Pa2O2Se2S (R-3m) by r²SCAN+rVV10 => formation energy -2.54 eV per atom
K2Pb4Si8O21 (P-1, No. 2) by r2SCAN meta-GGA => formation energy -2.59 eV per atom
Tl2CdSiS4 (I-42m, No. 121) by r²SCAN+rVV10 => formation energy -0.70 eV per atom
CrPd9Au2 (P4/mmm) by r2SCAN meta-GGA => formation energy -0.09 eV per atom
CsAg3Ca4Br12 (Im-3, No. 204) by r²SCAN+rVV10 => formation energy -1.70 eV per atom
TiPt7Si2 (I4/mmm, No. 139) by r2SCAN meta-GGA => formation energy -0.85 eV per atom
HfTi2Ni2Pd2As4 (Pm, No. 6) by r2SCAN meta-GGA => formation energy -0.76 eV per atom
Ra3ThS7 (Imm2, No. 44) by r²SCAN+rVV10 => formation energy -1.96 eV per atom
Hf2Pt2AlSb (I-42d) by r2SCAN meta-GGA => formation energy -1.11 eV per atom
Ta2PdSe2S4 (C2/m, No. 12) by r²SCAN+rVV10 => formation energy -0.91 eV per atom
VCr2Mn (I4/mmm, No. 139) by r2SCAN meta-GGA => formation energy -0.09 eV per atom
Hf3Mn8In (P3m1, No. 156) by r2SCAN meta-GGA => formation energy -0.14 eV per atom